DFT results

monoclinic ordered MoSi0.5Ge1.5 in Cm, No. 8, (010) face, 9.8 Å thick film by DFT-r2SCAN → average nearest-neighbour interatomic distance 2.593 Å, slab thickness between the outermost nuclei 8.362 Å, separation of the closest pair of atoms 2.496 Å
monoclinic ordered GaP0.5As0.5 in P21/m, No. 11, (010) face, 9.8 Å thick film by DFT-HSE06 → average nearest-neighbour interatomic distance 2.339 Å, slab thickness between the outermost nuclei 8.401 Å, separation of the closest pair of atoms 2.280 Å
monoclinic Ba5Bi2O2 in C2/m, No. 12, (010) face, 8.3 Å thick film by DFT-HSE06 → average nearest-neighbour interatomic distance 2.678 Å, slab thickness between the outermost nuclei 6.200 Å, separation of the closest pair of atoms 2.363 Å
hexagonal Co2AsTe2 in P63/mmc, No. 194, two-dimensional (2D) nanosheet, 3 monolayers by r²SCAN+D3(BJ) → average nearest-neighbour interatomic distance 2.454 Å, geometric thickness (center to center of the outermost atoms) 22.05 Å, average layer-to-layer distance 8.395 Å